Computed values

layered hexagonal (held flat) GaN with Li on 2.08% of the cation sites and Ti on 4.17% of the cation sites, stress-free, one quasi-random Ga45Ti2LiN48 cell by r²SCAN+rVV10 => ECN of N 3.6, average bond distance of N to its bonded neighbors 1.942 Å
rs-AlN with 12.5 cation% Ga and 12.5 cation% La, stress-free, one quasi-random Al36Ga6La6N48 cell by r²SCAN+rVV10 => ECN of N 4.3, average bond distance of N to its bonded neighbors 2.004 Å